Simulation summary

DFT-r2SCAN gives AgPrGe in P6_3mc, #186 (remark: 4f moments left out) a magnetic moment of 0.00 Bohr magnetons per atom.